When S10Sn2Ti2Zr (C2/m) is calculated with r2SCAN+D3(BJ), the mean spacing of the layers is 5.864 Å.
We ran hybrid DFT (HSE06) on Zr substituting for Cd in chalcopyrite CdGeP2 (I-42d) (1 in 16) and found that its calculated widest gap near the Fermi level is 0.764 eV, its calculated gap between filled and empty levels is 0.645 eV, its net spin moment of the cell is 2 μB and its largest spin moment on one atom is 0.779 μB. In the lab, CdGeP2 (chalcopyrite, I-42d) shows a band gap of 1.72 eV (300 K, direct, undoped).
When OsRuZr8 (P-1) is calculated with DFT (r2SCAN), the mean distance from Os to its 8 nearest neighbours is 2.825 Å.
We ran DFT (r2SCAN) on the neutral Sn vacancy in Al2O5Sn (Cmcm) (48-atom simulation cell) (remark: doubtful: two programs disagree under PBEsol) and found that its net spin moment of the cell is 4 μB and its largest spin moment on one atom is 0.816 μB.